{"formula": "Pm-3m SrTiO3(100) on R3m MoS2(0001)", "xc": "r2SCAN+rVV10", "work of separation [J/m²]": 0.513, "shortest distance across [Å]": 2.85, "interface dipole [eV]": 0.246}